Ti(N(CH3)2)2Cl2 adsorbed on Al-terminated Al3Ti(110) precovered with 8.6 Cl per nm², in-plane cell area 1.4 nm²
functional: rev-vdW-DF2
remark: the surface itself rearranges; may include a further rebuilding of the surface; the layer is metastable
max. Ti-N bond length (adsorbate): 1.88 Å
max. C-N bond length (adsorbate): 1.46 Å
max. Ti-Cl bond length (adsorbate): 2.26 Å